DFT results

DFT-HSE06 predicts that MoTlAsS (R3m) has a theoretical VBM–CBM gap of 0.0 eV.
r2SCAN+rVV10 predicts that BiSnTe3 (P-31m) has a bulk modulus K of 24 GPa.
DFT-r2SCAN predicts that a (104)-oriented Ni2Pd4CuAg surface (P4/mmm) has a work function of 4.7 eV.
r2SCAN+rVV10 gives HfFe3Ag2As4 (P4mm) (remark: the magnetic order is undecided) a site magnetic moment (max.) of 2.98 μ_B, a saturation magnetization of 0.58 T and an absolute DOS spin polarization at EF of 23 %.
DFT-r2SCAN gives PtHg (P6/mmm) an energy above the convex hull of competing phases of -22 meV/atom and a N(EF) of 0.55 per eV per atom.
r2SCAN+rVV10 gives a (100)-oriented Tl2Sb2SeS3 surface (P-1) a γ_surf of 0.2 J/m2.
DFT-r2SCAN gives In2RuSbO8 (P2/c) a crystallographic density Dx of 6.77 g/cm³, an energy above the convex hull of competing phases of 3 meV/atom and a cohesion energy of 4.58 eV per atom.
r2SCAN+rVV10 predicts that AlSbSiO6 (P212121) has a formation energy of -2.5 eV per atom.
DFT-r2SCAN gives TiSnSi (Pm) a formation energy of -0.5 eV per atom.
r2SCAN+rVV10, harmonic gives P2O5 (C2) a minimum optical phonon frequency at q = 0 (r2SCAN, imaginary given as negative) of 157 cm^-1, a maximum Γ-point phonon frequency ω_max (r²SCAN, no non-analytic term correction) of 1399 cm^-1, a lowest r2SCAN vibrational frequency among modes that double the unit cell (negative for an imaginary mode) of 47 cm^-1, a max. imag. phonon freq. (r2SCAN, listed as negative, 0 if none) of 0 cm^-1, a highest r2SCAN phonon frequency of 1439 cm^-1 and a phonon DOS centroid (r2SCAN) of 568 cm^-1.
DFT-r2SCAN predicts that K3CoH6 (Fm-3m) has a V/N of 13 Å³ per atom.
r2SCAN+rVV10 predicts that Mo2SiO7 (C2) has a crystallographic density Dx of 4.59 g/cm³, an energy above the convex hull of competing phases of 57 meV/atom, a cohesion energy of 6.03 eV per atom and a N(EF) of 0.26 per eV per atom.